Within HISS, the (100) face of HfLa4As5 (space group I4) (slab thickness = 9.4 Å) is found to have a vacuum work function of 3.08 eV.